{"compound": "tungsten titanium silicide (WTi3Si4)", "space_group": "Pmm2, no. 25", "system": "under uniaxial strain of -1.5% in the [001] direction", "method": "PET-MAD-S 1.6 (machine-learned potential)", "total energy per atom referenced to zero strain [meV per atom]": 1.110, "uniaxial tensile stress (negative in compression) [GPa]": -1.240}
{"compound": "tin lead oxide (SnPbO3)", "space_group": "Amm2, no. 38", "system": "biaxially strained by -3.6% in the (001) plane", "method": "CHGNet 0.3.0 (machine-learned potential)", "total energy per atom referenced to zero strain [meV per atom]": 24.39, "mean in-plane stress σ∥ (positive = tensile) [GPa]": -8.076}
{"compound": "O7ScSi2Y", "space_group": "C2, no. 5", "system": "biaxially strained by +3.6% in the (001) plane", "method": "r2SCAN meta-GGA", "total energy per atom referenced to zero strain [meV per atom]": 21.80, "mean in-plane stress σ∥ (positive = tensile) [GPa]": 7.800}
{"compound": "C3Ge2Si3", "space_group": "Cmm2, no. 35", "system": "biaxially strained by +0.75% in the (001) plane", "method": "PET-MAD-S 1.6 (machine-learned potential)", "total energy per atom referenced to zero strain [meV per atom]": 1.363, "mean in-plane stress σ∥ (positive = tensile) [GPa]": 2.109}
{"compound": "Ni-Ag-Al compound NiAgAl2", "space_group": "R3m, no. 160", "system": "biaxially strained by +3% in the (0001) plane", "method": "DFT (PBE)", "remark": "doubtful", "total energy per atom referenced to zero strain [meV per atom]": 13.46}
{"compound": "lanthanum yttrium aluminum oxide (LaYAl2O6)", "space_group": "P4/mmm, no. 123", "system": "biaxially strained by -1.5% in the (001) plane", "method": "PW91", "total energy per atom referenced to zero strain [meV per atom]": 6.443, "mean in-plane stress σ∥ (positive = tensile) [GPa]": -6.316}
{"compound": "GeSb2Te4", "system": "free-standing 2D crystal, uniaxially strained in-plane by +1%, normal to a shortest lattice vector, remaining dimensions unchanged", "method": "DFT (PBEsol)", "total energy per atom referenced to zero strain [meV per atom]": 0.499, "in-plane uniaxial stress (+ tensile, − compressive) [N/m]": 0.931}
{"compound": "PtTe2", "system": "sheet, +4% biaxial strain in its plane", "method": "DFT (PBEsol)", "remark": "doubtful", "total energy per atom referenced to zero strain [meV per atom]": 37.81}
{"compound": "Ir-Rh-Co compound IrRhCo2", "space_group": "R-3m, no. 166", "system": "sheared by +2.25% between the [0001] and [1-100] axes", "method": "SevenNet-0 (machine-learned potential)", "total energy per atom referenced to zero strain [meV per atom]": 1.071, "tangential stress [GPa]": 1.228}
{"compound": "barium titanium tin oxide (Ba2TiSnO6)", "space_group": "P4/mmm, no. 123", "system": "biaxially strained by +2.4% in the (001) plane", "method": "r2SCAN meta-GGA", "total energy per atom referenced to zero strain [meV per atom]": 14.63, "mean in-plane stress σ∥ (positive = tensile) [GPa]": 7.180}
{"compound": "wurtzite ZnSe", "space_group": "P63mc", "system": "-2.4% biaxial strain in the (10-10) plane", "method": "PBEsol+D3", "total energy per atom referenced to zero strain [meV per atom]": 8.574, "mean in-plane stress σ∥ (positive = tensile) [GPa]": -2.646}
{"compound": "PtNi3GeSi3", "space_group": "Pm", "system": "-0.8% biaxial strain in the (001) plane", "method": "SevenNet-0 (machine-learned potential)", "total energy per atom referenced to zero strain [meV per atom]": 0.854, "mean in-plane stress σ∥ (positive = tensile) [GPa]": -1.277}
{"compound": "cadmium zinc sulfide (CdZn2S3)", "space_group": "R3, no. 146", "system": "biaxially strained by -2% in the (0001) plane", "method": "DFT (PBE)", "total energy per atom referenced to zero strain [meV per atom]": 7.216, "mean in-plane stress σ∥ (positive = tensile) [GPa]": -2.487}
{"compound": "MgCu2SiSe4", "space_group": "Pmn21", "system": "-4.5% uniaxial strain along [100]", "method": "PET-OMat-S (machine-learned potential)", "total energy per atom referenced to zero strain [meV per atom]": 9.563, "uniaxial tensile stress (negative in compression) [GPa]": -2.946}
{"compound": "W-Nb-Mo-Co compound WNb2Mo3Co7", "space_group": "R3m, no. 160", "system": "biaxially strained by +0.75% in the (11-20) plane", "method": "MACE-MPA-0 (machine-learned potential)", "total energy per atom referenced to zero strain [meV per atom]": 1.706, "mean in-plane stress σ∥ (positive = tensile) [GPa]": 2.745}
{"compound": "Li2MgO8P2Pb", "space_group": "P-3, no. 147", "system": "under uniaxial strain of +1.6% in the [11-20] direction", "method": "CHGNet 0.3.0 (machine-learned potential)", "total energy per atom referenced to zero strain [meV per atom]": 0.774, "uniaxial tensile stress (negative in compression) [GPa]": 1.289}
{"compound": "GeO5SrTi", "space_group": "P21/c, no. 14", "system": "under biaxial strain of +2.4% in the (001) plane, other dimensions fixed", "method": "MACE-MPA-0+D3(BJ) (machine-learned potential)", "total energy per atom referenced to zero strain [meV per atom]": 12.85, "mean in-plane stress σ∥ (positive = tensile) [GPa]": 6.265}
{"compound": "Ge5Se2SnTe4", "space_group": "Cm, no. 8", "system": "under uniaxial strain of -2% in the [001] direction", "method": "DFT (PBE)", "total energy per atom referenced to zero strain [meV per atom]": 3.104, "uniaxial tensile stress (negative in compression) [GPa]": -1.871}
{"compound": "CrNbO4", "space_group": "Cmmm", "system": "+2.25% uniaxial strain along [010]", "method": "MACE-MPA-0 (machine-learned potential)", "total energy per atom referenced to zero strain [meV per atom]": 5.176, "uniaxial tensile stress (negative in compression) [GPa]": 6.345}
{"compound": "Cs4H4O16SSe3", "space_group": "P1, no. 1", "system": "sheared by +6.75% between the [100] and [010] axes", "method": "MACE-MPA-0 (machine-learned potential)", "total energy per atom referenced to zero strain [meV per atom]": 1.250, "tangential stress [GPa]": 0.330}
{"compound": "ordered Ge0.125Si0.875", "space_group": "Pm, no. 6", "system": "under uniaxial strain of +1.2% in the [001] direction", "method": "PET-MAD-S 1.6 (machine-learned potential)", "total energy per atom referenced to zero strain [meV per atom]": 1.331, "uniaxial tensile stress (negative in compression) [GPa]": 1.714}
{"compound": "Ge2HfO8Si", "space_group": "Pm, no. 6", "system": "biaxially strained by -0.8% in the (001) plane", "method": "r2SCAN+rVV10", "remark": "doubtful: it includes the strain energy of another functional's geometry", "total energy per atom referenced to zero strain [meV per atom]": 0.131}
{"compound": "ordered Cd0.25Zn0.75S", "space_group": "P3m1, no. 156", "system": "biaxially strained by -1.5% in the (0001) plane", "method": "Stillinger-Weber (force field)", "total energy per atom referenced to zero strain [meV per atom]": 3.664, "mean in-plane stress σ∥ (positive = tensile) [GPa]": -1.796}
{"compound": "delafossite CuInO2", "space_group": "R-3m, no. 166", "system": "biaxially strained by +1.5% in the (0001) plane", "method": "DFT (PBE)", "total energy per atom referenced to zero strain [meV per atom]": 3.370, "mean in-plane stress σ∥ (positive = tensile) [GPa]": 2.473}
{"compound": "ordered Cd0.2Zn0.8Te", "space_group": "I-4m2, no. 119", "system": "under uniaxial strain of +0.5% in the [001] direction", "method": "bond-order (force field)", "total energy per atom referenced to zero strain [meV per atom]": 0.082, "uniaxial tensile stress (negative in compression) [GPa]": 0.185}
{"compound": "tungsten niobium oxide (WNbO4)", "space_group": "Cmmm, no. 65", "system": "under biaxial strain of +4.5% in the (001) plane, other dimensions fixed", "method": "PET-MAD-S 1.6 (machine-learned potential)", "total energy per atom referenced to zero strain [meV per atom]": 84.86, "mean in-plane stress σ∥ (positive = tensile) [GPa]": 24.46}
{"compound": "cadmium zinc chloride (Cd2ZnCl6)", "system": "free-standing 2D crystal, +3.6% equibiaxial in-plane strain", "method": "SevenNet-0 (machine-learned potential)", "total energy per atom referenced to zero strain [meV per atom]": 13.94, "average in-plane stress σ2D (+ tensile, − compressive) [N/m]": 1.380}
{"compound": "Mg2Zn3CdO6", "space_group": "Cm", "system": "+3% uniaxial strain along [010]", "method": "DFT (PBEsol)", "total energy per atom referenced to zero strain [meV per atom]": 3.569, "uniaxial tensile stress (negative in compression) [GPa]": 3.060}
{"compound": "Ta5NbC3", "space_group": "Cm", "system": "-3% biaxial strain in the (100) plane", "method": "PET-MAD-S 1.6 (machine-learned potential)", "total energy per atom referenced to zero strain [meV per atom]": 40.08, "mean in-plane stress σ∥ (positive = tensile) [GPa]": -16.15}
{"compound": "hafnium zirconium titanium oxide (HfZrTi2O8)", "space_group": "Cm, no. 8", "system": "under uniaxial strain of -1% in the [010] direction", "method": "DFT (PBEsol)", "total energy per atom referenced to zero strain [meV per atom]": 0.846, "uniaxial tensile stress (negative in compression) [GPa]": -2.084}
{"compound": "MnP-type NiSi", "system": "biaxially strained by -2.4% in the (001) plane", "method": "MACE-MPA-0 (machine-learned potential)", "total energy per atom referenced to zero strain [meV per atom]": 12.02, "mean in-plane stress σ∥ (positive = tensile) [GPa]": -6.820}
{"compound": "Se2Te", "space_group": "P43212, no. 96", "system": "biaxially strained by +1% in the (110) plane", "method": "DFT (PBE)", "total energy per atom referenced to zero strain [meV per atom]": 0.327, "mean in-plane stress σ∥ (positive = tensile) [GPa]": 0.353}